Simulation summary

Calculations on LuPt₂ in #74 with r²SCAN, for the best-conducting or the mean polarisation yield an energy of the lowest plasmon for the best-conducting or the mean polarisation of 13.50 eV. With hybrid DFT (HSE06), we obtain for LaSiP₃ in #14 a calculated least direct gap of 1.58 eV. With DFT (PBEsol), we obtain for MAX-phase Zr₂InN a phonon-limited resistivity at 300 K along the best direction of 28.59 μΩ cm, a ratio of the highest to the lowest resistivity by direction of 1.00, a phonon-limited resistivity at 77 K by Ziman's formula of 3.62 μΩ cm, a rise of the phonon-limited resistivity with temperature at 300 K of 0.40 % per K, a Drude lifetime of the electrons at 300 K of 13.8 fs and a plasma energy in PBEsol of 3.51 eV. With Boltzmann equation in PET-MAD, on a structure that the potential relaxed and DFT didn't, we obtain for RbRhO₂ in #166 (temperature: 300) a mean lattice thermal conductivity at 300 K by the Boltzmann equation in a learned potential of 26.82 W/(m K), a lattice thermal conductivity in its best direction at 300 K by the Boltzmann equation in a learned potential of 34.15 W/(m K), a lattice thermal conductivity in its worst direction at 300 K by the Boltzmann equation in a learned potential of 12.16 W/(m K), a ratio of the best direction's lattice thermal conductivity to the worst's at 300 K by the Boltzmann equation in a learned potential of 2.81, a mean lattice thermal conductivity with one isotope of each element at 300 K by the Boltzmann equation in a learned potential of 27.47 W/(m K) and a mean width of the phonons, as a share of their frequency, at 300 K by the Boltzmann equation in a learned potential of 0.6 %. Measurements on YOF (R-3m) find a density of 5.23 g/cm³ (rhombohedral, powder, X-ray density, X-ray diffraction). With DFT (r2SCAN), we obtain for rhombohedral YOF in #166 a density of 5.23 g/cm³, an energy above competing phases of -28 meV/atom and a cohesive energy of 6.82 eV/atom. With r²SCAN+rVV10, we obtain for LiInHPO3 in C2 a formation energy of -1.77 eV per atom. With DFT (r2SCAN), we obtain for NaRhH₃ in #63 a volume of 9.2 Å³ per atom. Calculations on KPd3In2 in P6/mmm with DFT (PBEsol) yield a calculated band gap of 0.00 eV.